First-principles data

[PBEsol ΔSCF on r²SCAN geometries] wurtzite beryllium oxide (space group P6₃mc), point defect v_O, charge -2, atom: Be with 3 O at 1.72 to 2.24 Å and 3 Be at 2.03 to 2.23 Å, 1.2 Å from the defect (remark: such values missed their lab check, which had only other elements): Be 1s XPS chemical shift relative to the defect-free host = -2.75 eV